Calculated properties

ordered Ga<sub>0.5</sub>Al<sub>0.5</sub>N (space group R3m) by GW (G0W0@PBE) -> calculated band gap 4.1 eV